{"compound": "LaTiO3", "space_group": "P3m1", "system": "on the lattice of LaScO3", "lab value": "unstrained LaTiO3 (phase not stated): saturation moment per atom = 0.0014 μB (polycrystal, 4.2 K, weak ferromagnet, approximate value)", "method": "revTPSS", "magnetic moment [μB/atom]": 0.20}
{"compound": "MnCu2", "space_group": "Pnma", "method": "PBEsol", "magnetic moment [μB/atom]": 0.00}